First-principles data

[one-shot HSE06 on r2SCAN+rVV10 orbitals and geometries] t-ZrO2 (112) slab in vacuum (P42/nmc, 8 cation layers), indexed on a 3.6 × 3.6 × 5.2 Å cell, 2×1 cell, bare (remark: not checked against measurements; it may have no barrier to the lower form; only metastable; the k-mesh can miss a band edge): two-surface average ionization energy (IE) = 7.06 eV, mean electron affinity of the two faces = 1.92 eV, computed VBM–CBM gap (counting any surface states) = 5.14 eV
[one-shot HSE06 on r2SCAN+rVV10 orbitals and geometries] free-standing Hf0.5Zr0.5O2 slab (parent phase: polar orthorhombic Pca21, orientation: (011), cation layers: 8), polar axis c, Hf and Zr in alternate planes, with 3 H2O taken up on each face per 37 Å² cell (remark: not checked against measurements; sensitive to the arrangement of H; the k-mesh can miss a band edge): ionization potential (IP) on the positive-polarization side = 5.46 eV, ionisation energy at the polarisation's negative face = 7.75 eV, χ (P⁺ surface) = 1.17 eV, electron affinity (negative polarization face) = 3.47 eV, computed VBM–CBM gap (counting any surface states) = 4.28 eV
[HSE06 on r2SCAN+rVV10 geometries] m-HfO2 (111) slab in vacuum (P21/c, 2 cation layers), with 4 H2O taken up on each face per 49 Å² cell (remark: this method missed its lab check; sensitive to the arrangement of H; the k-mesh can miss a band edge): ionization energy (IE) from the bulk VBM to the mean vacuum level of the two faces = 7.12 eV